DFT results

amorphous Ga2O3 (a-Ga2O3), Ga atom (neighbours O at 1.83, 1.89, 1.91 and 1.96 Å; nearest metal Ga at 3.00 Å; 1.88 Å from the defect) at an O vacancy (charge +1; the missing O was bonded to 3 Ga; nearest metals Ga at 1.6 Å, Ga at 1.9 Å, Ga at 2.3 Å, Ga at 3.0 Å and Ga at 3.7 Å) by LAK on r²SCAN geometries (remark: not checked against measurements; a learned potential made the glass; the isotropic part lacks core polarization; this form is never the stable one in HSE06) → ⁶⁹Ga Fermi-contact hyperfine constant 329 MHz, ⁶⁹Ga principal hyperfine coupling (smallest in magnitude) 305 MHz, gallium-69 principal hyperfine parameter A of intermediate magnitude 307 MHz, largest-magnitude principal component of the gallium-69 hyperfine interaction 374 MHz
low-density amorphous structure of InGaZnO4 at 4.75 grams per cubic centimetre, Ga atom (neighbours O at 1.82, 1.83 and 1.91 Å; nearest metal Zn at 2.96 Å; 1.91 Å from the defect) with the most spin in its sphere at an O vacancy (charge +1; the missing O was bonded to 1 In, 2 Ga and 1 Zn; nearest metals Ga at 1.9 Å, Ga at 2.1 Å, In at 2.3 Å, Zn at 2.5 Å and Ga at 2.9 Å) by LAK on r²SCAN geometries (remark: not checked against measurements; a learned potential made the glass; the isotropic part lacks core polarization; this form is never the stable one in HSE06) → ⁶⁹Ga Fermi-contact hyperfine constant 2432 MHz, ⁶⁹Ga principal hyperfine coupling (smallest in magnitude) 2363 MHz, gallium-69 principal hyperfine parameter A of intermediate magnitude 2364 MHz, largest-magnitude principal component of the gallium-69 hyperfine interaction 2568 MHz